Calculated properties

With ωB97X-D3(BJ), we obtain for gaseous MoF2(OH) (name: difluoro(hydroxo)molybdenum) a centre-to-ligand Mo–F distance of 1.869 Å, a d(Mo–O) of 1.874 Å, a F-Mo-F bond angle of 122 degrees and a F-Mo-O bond angle of 119 degrees.
With ωB97X-D3(BJ), we obtain for the metathesis reaction MoF₅ + BH₃ → MoHF₄ + BH₂F in the gas phase an internuclear separation of the reacting Mo–F bond in the first reactant of 1.81 Å, a Mayer bond order of the first reactant's reacting molybdenum–fluorine bond of 0.96, an atomic charge of Mo in the first reactant from Hirshfeld population analysis of 1.08 e, a reacting B-H bond distance in reactant 2 of 1.20 Å, a second-reactant Mayer bond order for the B–H bond that undergoes reaction of 0.98 and a Hirshfeld charge at the B center of the second reactant of 0.18 e.